Calculated properties

| Compound | Space group | Functional | Remark | Mixing energy relative to Mo and Au in the Im-3m structure [meV atom⁻¹] |
|---|---|---|---|---|
| MoAu3 | Fm-3m | DFT (LDA) | not the ground state; doubtful: the cell and its end members may not have kept one structure | 329.9 |
| MoAu | Pm-3m | MACE-MPA-0 (machine-learned potential) | - | 561.5 |
| Mo3Au | Fm-3m | WC | doubtful: it includes the strain energy of another functional's geometry | 402.3 |